Calculated properties

| Compound | Symmetry | Method | ρλ along the worst axis [×10⁻¹⁶ Ω m²] |
|---|---|---|---|
| tetragonal In$_2$Pd$_9$Nb | No. 123 | r2SCAN | 50.2 |
| monoclinic Ga$_3$Cr$_4$Nb$_2$C$_3$ | No. 15 | r2SCAN | 44.8 |
| orthorhombic Zn$_4$ScCa | No. 47 | r2SCAN | 21.0 |
| Y3Au2 | P4/mbm | r2SCAN | 26.8 |
| orthorhombic GaZnCo | No. 47 | r2SCAN | 64.5 |
| tetragonal Pt$_5$Ge$_2$ | No. 123 | r2SCAN | 53.2 |
| tetragonal Al$_3$Ga$_2$Hf | No. 115 | r2SCAN | 25.1 |
| tetragonal Sn$_6$Pd$_4$Ca | No. 121 | r2SCAN | 27.9 |